First-principles data

hybrid DFT (HSE06) run on Ga2 In1 N3 in Cmc21, no. 36 finished: electron complexity factor (HSE06) = 1, HSE06 conduction-band effective mass in the light-mass direction = 0.17 m₀, largest principal electron effective mass (HSE06) = 0.18 m₀, smallest HSE06-calculated vertical energy difference between the electron band and the next band near the CB edge = 2.65 eV, assured n-type complexity factor calculated with the HSE06 hybrid functional = 1, assured HSE06 electron DOS effective mass = 0.17 m₀
hybrid DFT (HSE06) run on cubic spinel zinc indate finished: electron complexity factor (HSE06) = 1, HSE06 conduction-band effective mass in the light-mass direction = 0.24 m₀, largest principal electron effective mass (HSE06) = 0.24 m₀, assured n-type complexity factor calculated with the HSE06 hybrid functional = 1, assured HSE06 electron DOS effective mass = 0.24 m₀, HSE06 minimum same-k energy spacing from the lowest conduction band to the next near the conduction band minimum (up to 5 eV) = 3.63 eV
hybrid DFT (HSE06) run on SrGa2O4 (strontium gallate) in P21/c, no. 14 finished: electron complexity factor (HSE06) = 1, HSE06 conduction-band effective mass in the light-mass direction = 0.37 m₀, largest principal electron effective mass (HSE06) = 0.41 m₀, smallest HSE06-calculated vertical energy difference between the electron band and the next band near the CB edge = 1.7 eV, assured n-type complexity factor calculated with the HSE06 hybrid functional = 1, assured HSE06 electron DOS effective mass = 0.38 m₀
hybrid DFT (HSE06) run on chalcopyrite zinc germanium arsenide finished: electron complexity factor (HSE06) = 0.9, HSE06 conduction-band effective mass in the light-mass direction = 0.06 m₀, largest principal electron effective mass (HSE06) = 0.06 m₀, smallest HSE06-calculated vertical energy difference between the electron band and the next band near the CB edge = 0.68 eV, assured n-type complexity factor calculated with the HSE06 hybrid functional = 0.9, assured HSE06 electron DOS effective mass = 0.06 m₀
hybrid DFT (HSE06) run on InAl2N3 in Cmc21 finished: electron complexity factor (HSE06) = 1, HSE06 conduction-band effective mass in the light-mass direction = 0.28 m₀, largest principal electron effective mass (HSE06) = 0.30 m₀, smallest HSE06-calculated vertical energy difference between the electron band and the next band near the CB edge = 2.37 eV, assured n-type complexity factor calculated with the HSE06 hybrid functional = 1, assured HSE06 electron DOS effective mass = 0.28 m₀
hybrid DFT (HSE06) run on MgB2O4 (magnesium metaborate) in C2/c, no. 15 finished: electron complexity factor (HSE06) = 1, HSE06 conduction-band effective mass in the light-mass direction = 0.45 m₀, largest principal electron effective mass (HSE06) = 0.92 m₀, smallest HSE06-calculated vertical energy difference between the electron band and the next band near the CB edge = 0.91 eV, assured n-type complexity factor calculated with the HSE06 hybrid functional = 1, assured HSE06 electron DOS effective mass = 0.59 m₀
hybrid DFT (HSE06) run on Mg1 S2 Zn1 in P-4m2, no. 115 finished: electron complexity factor (HSE06) = 1, HSE06 conduction-band effective mass in the light-mass direction = 0.24 m₀, largest principal electron effective mass (HSE06) = 0.25 m₀, smallest HSE06-calculated vertical energy difference between the electron band and the next band near the CB edge = 0.70 eV, assured n-type complexity factor calculated with the HSE06 hybrid functional = 1, assured HSE06 electron DOS effective mass = 0.23 m₀
hybrid DFT (HSE06) run on Mg2 Se1 Te1 in R3m, no. 160 finished: electron complexity factor (HSE06) = 1, HSE06 conduction-band effective mass in the light-mass direction = 0.21 m₀, largest principal electron effective mass (HSE06) = 0.22 m₀, smallest HSE06-calculated vertical energy difference between the electron band and the next band near the CB edge = 1.81 eV, assured n-type complexity factor calculated with the HSE06 hybrid functional = 1, assured HSE06 electron DOS effective mass = 0.21 m₀